formula	functional	remark	result
CuAu3(110) [Pm-3m]/AlAs(110) [F-43m] interface	r2SCAN+rVV10	this method failed a lab check: work of separation	work of separation 1.89 J/m²
SrTiO3(100) [Pm-3m]/CaSnO3(010) [Pnma] interface	r2SCAN+rVV10	-	work of separation 2.93 J/m²; shortest distance across 1.93 Å; interface dipole 1.65 eV
Fm-3m LaS(100) on Fd-3m LiZn(100)	r2SCAN+rVV10	-	work of separation 1.27 J/m²; shortest distance across 2.42 Å; contact potential -1.38 eV
P42/nmc Nb4O5(201) on F-43m BeS(111)B, fit 2	r2SCAN+rVV10	this method failed a lab check: work of separation	work of separation 1.71 J/m²